First-principles data

| formula | space group | method | doping-limit window width [eV] |
|---|---|---|---|
| SnGe2O6 | P42/mnm | derived from HSE06, and from the study of doping limits (r2SCAN, against HSE06's band edges) | 4.13 |
| chalcopyrite-type CuPN₂ | - | derived from HSE06+D3, and from the study of doping limits (r2SCAN, against HSE06's band edges) | 2.33 |
| Mg2TeSe | R3m | derived from HSE06, and from the study of doping limits (r2SCAN+rVV10, against HSE06's band edges) | 3.10 |
| CaCd₃Se₄ | No. 215 | derived from HSE06, and from the study of doping limits (r2SCAN+rVV10, against HSE06's band edges) | 2.10 |
| ZnBeTe₂ | No. 115 | derived from HSE06, and from the study of doping limits (r2SCAN+rVV10, against HSE06's band edges) | 2.51 |